When orthorhombic TmPtGe2 (Immm, #71) is calculated with r²SCAN, the absorption of a small sphere in water (400 to 700 nm) is 12 μm²/μm³ and the absorption of a small sphere in water (700 to 1350 nm) is 5.9 μm²/μm³. When orthorhombic Y3Mg9Rh2 (Immm, #71) is calculated with r²SCAN, the absorption of a small sphere in water (400 to 700 nm) is 24 μm²/μm³ and the absorption of a small sphere in water (700 to 1350 nm) is 5.2 μm²/μm³. We ran r²SCAN on monoclinic Hf3As (C2/c, #15) and found that its absorption of a small sphere in water (400 to 700 nm) is 15 μm²/μm³ and its absorption of a small sphere in water (700 to 1350 nm) is 4.8 μm²/μm³. We ran r²SCAN on Y2MgIr4Ga3 (P-4m2) and found that its absorption of a small sphere in water (400 to 700 nm) is 13 μm²/μm³ and its absorption of a small sphere in water (700 to 1350 nm) is 5.3 μm²/μm³. When orthorhombic YNi (Cmcm, #63) is calculated with r²SCAN, the absorption of a small sphere in water (400 to 700 nm) is 18 μm²/μm³ and the absorption of a small sphere in water (700 to 1350 nm) is 4.7 μm²/μm³. We ran r²SCAN on orthorhombic Sr4AgAuN (Cmcm, #63) and found that its absorption of a small sphere in water (400 to 700 nm) is 31 μm²/μm³ and its absorption of a small sphere in water (700 to 1350 nm) is 12 μm²/μm³. We ran r²SCAN+rVV10 on monoclinic La6As2PSe3 (C2/m, #12) and found that its absorption of a small sphere in water (400 to 700 nm) is 8.6 μm²/μm³ and its absorption of a small sphere in water (700 to 1350 nm) is 23 μm²/μm³. When tetragonal ScNi5As (P4/mmm, #123) is calculated with r²SCAN, the absorption of a small sphere in water (400 to 700 nm) is 14 μm²/μm³ and the absorption of a small sphere in water (700 to 1350 nm) is 2.7 μm²/μm³. When monoclinic CaRuGe2 (P2_1/m, #11) is calculated with r²SCAN, the absorption of a small sphere in water (400 to 700 nm) is 17 μm²/μm³ and the absorption of a small sphere in water (700 to 1350 nm) is 7.9 μm²/μm³. We ran r²SCAN on orthorhombic Ag5Au6Ge (Immm, #71) and found that its absorption of a small sphere in water (400 to 700 nm) is 25 μm²/μm³ and its absorption of a small sphere in water (700 to 1350 nm) is 2.2 μm²/μm³. When orthorhombic Ba3Pt2Sb3 (Cmcm, #63) is calculated with r²SCAN+rVV10, the absorption of a small sphere in water (400 to 700 nm) is 18 μm²/μm³ and the absorption of a small sphere in water (700 to 1350 nm) is 5.2 μm²/μm³. When tetragonal Ba2Pd4GaSb3 (P-4m2, #115) is calculated with r²SCAN, the absorption of a small sphere in water (400 to 700 nm) is 29 μm²/μm³ and the absorption of a small sphere in water (700 to 1350 nm) is 7.3 μm²/μm³. When orthorhombic Sr2Cu3Si (Pmm2, #25) is calculated with r²SCAN, the absorption of a small sphere in water (400 to 700 nm) is 27 μm²/μm³ and the absorption of a small sphere in water (700 to 1350 nm) is 5.1 μm²/μm³. When rhombohedral MgAg6Ga8 (R-3, #148) is calculated with r²SCAN, the absorption of a small sphere in water (400 to 700 nm) is 8.6 μm²/μm³ and the absorption of a small sphere in water (700 to 1350 nm) is 2.4 μm²/μm³. When Ca3Pd2Au2 (C2/m) is calculated with r²SCAN, the absorption of a small sphere in water (400 to 700 nm) is 29 μm²/μm³ and the absorption of a small sphere in water (700 to 1350 nm) is 8.6 μm²/μm³. When cubic TcSi (P2_13, #198) is calculated with r²SCAN, the absorption of a small sphere in water (400 to 700 nm) is 11 μm²/μm³ and the absorption of a small sphere in water (700 to 1350 nm) is 5.6 μm²/μm³.